First-principles data

## tetragonal ZrTi2Mn (P4/mmm, #123)
PBEsol results
remark: without LO-TO splitting
highest Γ-point phonon frequency: 273 cm-1

## rhombohedral Mg2Cd3S3Te2 (R3m, #160)
PBEsol results
remark: without LO-TO splitting
highest Γ-point phonon frequency: 362 cm-1